First-principles data

Task: estimate the PBEsol result for the (101) surface of Ruddlesden-Popper Sr3Fe2O6 [I4/mmm] (11.2 Å film) (remark: not the ground state).
Answer: vacuum work function 3.44 eV

Q: What does r²SCAN give for the (110) surface of TiTaNbIr [#216] (11.2 Å thin film)?
A: The theoretical Eg is 0.00 eV.

Q: What does vdW-DF3-opt2 give for a two-dimensional (2D) nanosheet of AsP [#166] (3-layer stack)?
A: The electronic DOS in a window of about ±0.2 eV centered on the Fermi energy is 0.130 states/eV per atom.

Q: What does vdW-DF2 give for Co(Rh) in Rh₂Pt₉Au [#123] (1-in-4 replacement) (remark: doubtful)?
A: The substitution energy E_sub is -0.22 eV.

Task: estimate the HSE06 result for the (010) surface of strontium tellurate [#13] (6.0 Å thin film).
Answer: EA 2.62 eV

Task: estimate the r²SCAN result for Co(Mn) in τ-manganese aluminum [#123] (1-in-16 replacement) (remark: doubtful: the cells may be in different spin or electronic states, so their differences needn't come from the stated change).
Answer: substitution energy E_sub 0.08 eV

Q: What does vdW-DF2 give for V(Sr)× (8-fold site) in Sr₄Hf₃TiO₁₂ [#2] (40-atom simulation cell, with respect to the elemental phases) (remark: doubtful: it includes the strain energy of another functional's geometry)?
A: The formation enthalpy is 8.78 eV.

Task: estimate the r²SCAN result for Cl(S) (site 6 of 7) in MgCd₂Zn₄S₇ [#8] (1-in-14 replacement).
Answer: a-axis length 28.47 angstrom, unit cell dimension b 3.883 angstrom, cell length c 5.633 angstrom, avg. dopant–NN distance (4 neighbors) 2.667 angstrom and ΔV/V (per-atom volumes) 1.387 %

Q: What does MS-B86bl give for Si₂CSn [#10]?
A: The theoretical Eg is 0.00 eV.

Q: What does r2SCAN+D3(BJ) give for 2H-silicon carbide?
A: The theoretical width of the largest electronic gap close to EF is 2.639 eV and the theoretical gap between the highest occupied and lowest unoccupied levels is 2.639 eV.
As measured, it has a band gap of 3.3 eV (2H).

Q: What does TM give for Ru8PtRh3 [P1] (close pair)?
A: The electronic DOS in a window of about ±0.4 eV centered on the Fermi energy is 1.008 states/eV per atom.

Q: What does PBEsol+D3 give for In₂Al₉GeAs₂Sb₁₀ [#8] (two widely spaced dopants) (remark: doubtful: it includes the strain energy of another functional's geometry)?
A: The E_int of the pair (< 0 for attraction) is 0.134 eV.

Q: What does r2SCAN+D3(BJ) give for a two-dimensional (2D) nanosheet of AsSeCl [#156] (1-layer slab)?
A: The avg. NN distance rNN is 2.622 angstrom, the distance between the outermost atomic planes is 3.089 angstrom and the a-axis length is 3.703 angstrom.

Task: estimate the HSE06 result for the (100) surface of HfTi₂C [#65] (4.6 Å thin film).
Answer: electronic DOS in a window of about ±0.2 eV centered on the Fermi energy 0.782 states/eV per atom

Task: estimate the PBEsol result for Pd(Ta) in L12 TaRh₃ (1-in-8 replacement).
Answer: electronic DOS in a window of about ±0.4 eV centered on the Fermi energy 0.807 states/eV per atom

Q: What does r²SCAN give for Sn(Se) in 2H-zinc(II) selenide (1-in-18 replacement)?
A: The a-axis length is 4.004 angstrom, the cell length c is 6.661 angstrom, the avg. dopant–NN distance (4 neighbors) is 2.623 angstrom and the ΔV/V (per-atom volumes) is 1.607 %.

Task: estimate the HSE03 result for the (100) surface of Cs₂PdHgCl₆ [#139] (3.7 Å thin film).
Answer: EA 3.65 eV

Q: What does r²SCAN give for the (100) surface of Mn₂Fe₅Co [#107] (5.9 Å thin film) (remark: doubtful)?
A: The vacuum work function is 4.48 eV.

Q: What does HSE06 give for Ta2Fe3Co [R-3m]?
A: The electronic DOS in a window of about ±0.4 eV centered on the Fermi energy is 0.585 states/eV per atom, the spin polarization P close to the Fermi level is 51.65 % and the highest spin magnetic moment among all atomic sites is 3.094 μB.

Q: What does PBEsol+SOC give for a (0001) film of Rh2Ni3 (about 10 Å thick ({111} on the underlying cubic axes), with Cu for the outermost Ni)?
A: The vacuum work function is 5.07 eV.

Task: estimate the MACE-MPA-0 (machine-learned potential) result for Ti₂TaMn [#123].
Answer: bulk modulus K 177 GPa

Task: estimate the r2SCAN+SOC result for V(Rh)× (14-fold site) in Ti₃Rh₄Au [#166] (32-atom supercell).
Answer: electronic DOS in a window of about ±0.4 eV centered on the Fermi energy 0.606 states/eV per atom

Task: estimate the HSE06 result for tantalum diboride [#141].
Answer: theoretical Eg 0.00 eV
Experimentally, TaB2 (P6/mmm) has a band gap of 0 eV (metallic, no gap).

Task: estimate the r²SCAN result for Zn(Ga) (site 2 of 5) in InGa₅N₅As [#8] (1-in-15 replacement).
Answer: a-axis length 12.62 angstrom, unit cell dimension b 3.307 angstrom, cell length c 8.115 angstrom, avg. dopant–NN distance (3 neighbors) 2.091 angstrom and ΔV/V (per-atom volumes) -0.541 %